Hf$_{4}$CoP (I422)
functional: DFT-PBEsol
remark: doubtful
phonon-limited resistivity at 300 K: 141 μΩ cm